DFT results

## amorphous InGaZnO4, H atom (neighbours Ga at 1.62 Å (which has 5 O), In at 1.81 Å (4 O); nearest O at 2.25 and 2.32 Å) at an O vacancy holding one H (charge -1; as H on metal; the missing O was bonded to 3 In and 1 Ga; nearest metals In at 1.6 Å, In at 1.8 Å, In at 2.2 Å, Zn at 3.5 Å and Ga at 3.6 Å)
HSE06 on r²SCAN geometries results
remark: such values missed their lab check, which had only other elements; a learned potential made the glass; metals trap two of the electrons, and in HSE06 such forms are almost never as stable as charge +1
quadrupole coupling C_Q of ²H: 0.105 MHz
field-gradient asymmetry η: 0.14